First-principles data

free-standing (101) slab of tetragonal (P42/nmc) Hf0.5Zr0.5O2 with 6 cation layers, indexed on a 3.6 × 3.6 × 5.2 Å cell, Hf and Zr in alternate planes, with 2 H2O taken up on each face, doped with 1 La for Hf and 1 interstitial H per 45 Å² cell, dopants in the outermost cation layer at the face with the higher vacuum level before doping / r2SCAN+rVV10 (remark: this method missed its lab check) / segregation energy E_seg relative to the centre of the film (negative if favourable) -1.803 eV per La
a free-standing (010) film of 6 cation layers cut from polar orthorhombic (Pca21) HfO2, polar axis c, 2×1 cell, bare, doped with 1 La for Hf and 1 interstitial H per 53 Å² cell, dopants in the outermost cation layer at the face with the higher vacuum level before doping / PBEsol on r2SCAN+rVV10 geometries (remark: the same calculation in r2SCAN+rVV10 missed its lab check) / segregation energy E_seg relative to the centre of the film (negative if favourable) -1.754 eV per La